{"compound": "hexagonal-diamond Ge", "space_group": "P63/mmc", "system": "(10-11) surface, 7.7 Å film, hydrogen-capped", "method": "SevenNet-0 (machine-learned potential)", "surface energy referenced to the bulk and molecular H2 [J/m^2]": 0.148}
{"compound": "orthorhombic SiGe", "space_group": "Pmm2", "system": "(010) slab, slab thickness 21.8 Å, H-passivated", "method": "rVV10", "remark": "doubtful: it includes the strain energy of another functional's geometry", "surface energy referenced to the bulk and molecular H2 [J/m^2]": 0.386}
{"compound": "4H-silicon carbide", "space_group": "P63mc", "system": "(10-10) slab, slab thickness 8.0 Å, H-passivated", "method": "DFT (LDA)", "remark": "doubtful: it includes the strain energy of another functional's geometry", "surface energy referenced to the bulk and molecular H2 [J/m^2]": -0.149}
{"compound": "silicon-I", "system": "(111) slab, slab thickness 9.4 Å, H-passivated", "method": "DFT-PBE", "surface energy referenced to the bulk and molecular H2 [J/m^2]": 0.114}
{"compound": "lonsdaleite (carbon)", "system": "(10-10) slab, slab thickness 6.5 Å, H-passivated", "method": "DFT-PBEsol", "surface energy referenced to the bulk and molecular H2 [J/m^2]": -0.645}
{"compound": "hexagonal SnGe", "space_group": "P63mc", "system": "(10-10) slab, slab thickness 11.1 Å, H-passivated", "method": "PET-OMat-S (machine-learned potential)", "surface energy referenced to the bulk and molecular H2 [J/m^2]": 0.309}
{"compound": "trigonal GeSi3", "space_group": "P3m1", "system": "(11-20) slab, slab thickness 5.8 Å, H-passivated", "method": "DFT (LDA)", "remark": "doubtful: it includes the strain energy of another functional's geometry", "surface energy referenced to the bulk and molecular H2 [J/m^2]": 0.080}